Calculated properties

Sn₃Ge₅ [P3m1, no. 156], neutral Sn on the Ge site (Sn(Ge)) (site 4 of 5), 32-atom supercell, Sn-rich conditions
functional: DFT-PBE
defect formation energy: -0.02 eV

Sc3InN4 [I4/mmm], neutral Sc-on-In antisite, 32-atom cell, from the pure elements
functional: DFT-PBEsol
defect formation energy: -4.81 eV

Ni₄Al₃Sn [Im3̄m, no. 229], neutral Al on the Ni site (Al(Ni)), relative to the pure elements, supercell of 32 atoms
functional: DFT (LDA)
remark: doubtful: it includes the strain energy of another functional's geometry
defect formation energy: 1.84 eV

CrB-type zirconium monosilicide, neutral vacancy on the Zr sublattice (V(Zr)), 28-atom supercell, Zr-rich conditions
functional: DFT-PBE
defect formation energy: 3.83 eV